DFT results

Crystal, Space group, Case, Functional, Result
GaAs, -, "(10-10) film, about 10 Å thick, with Sb for the outermost As", HSE06@PBE, calculated E_g (direct) 0.951 eV
Pb4SSeTe2, R3m, "Al substituting for Pb (next to 3 Se and 3 Te), 25% Al", LDA, lattice parameter along the a axis 4.079 Å; cell parameter along the c axis 44.48 Å; mean dopant–neighbour distance over the 6 closest atoms 2.761 Å; per-atom volume change ΔV/V_0 -8.859 %